[r²SCAN] Zn6Mn5Ge3N14 (P3, trigonal): atomic volume = 11.3 Å³/atom